DFT results

hafnium zirconium oxide (HfZrO4) (No. 7), lanthanum-scandium pair (La_{Hf}–Sc_{Hf}), polar orthorhombic phase, Hf and Zr in alternate (001) planes, charge -1, spin 1/2, about C1 symmetry, nucleus: Sc with 7 O at 2.06 to 2.31 Å, part of the defect, 2.1 Å from the atom with the most spin by DD-PBE0 on HSE06 geometries (remark: not checked against measurements; this charge is never the stable one) → C_Q(⁴⁵Sc) 21.8 MHz
polar orthorhombic HfO2 (No. 29), scandium-vacancy pair (Sc_{Hf}–v_{O}), charge +2, spin 1/2, on the O site with 3 Hf at a mean 2.10 Å, about C1 symmetry, nucleus: Sc with 6 O at 2.05 to 2.26 Å, part of the defect, 2.26 Å from the atom with the most spin by PBEsol on HSE06 geometries (remark: not checked against measurements; the electron may be partly the host's own; the sign means little, as η is near 1) → C_Q(⁴⁵Sc) -32.0 MHz